First-principles data

Calculations on a neutral Co vacancy in Fe4CoPd2Ni (P4/mmm) (32-atom cell) with PBEsol+DMFT yield a largest lasting moment of a d shell in the paramagnet of 2.512 μB and a largest instantaneous moment of a d shell of 2.748 μB. With DFT-HSE06, we obtain for the (110) facet of Au5Zn4Ge (P4/mmm, No. 123) (9.1 Å thin film) (remark: doubtful: it includes the strain energy of another functional's geometry) a surface energy of 0.65 J/m2. Calculations on Zn2SiO4 (I-42m, No. 121) with DFT-HSE06 yield a calculated band gap of 4.60 eV. Experimentally, Zn2SiO4 (willemite, R-3) has a band gap of 5.4 eV. Calculations on CdHg3Se4 (I-42m, No. 121) with Stillinger-Weber (force field) yield a bulk modulus of 52 GPa.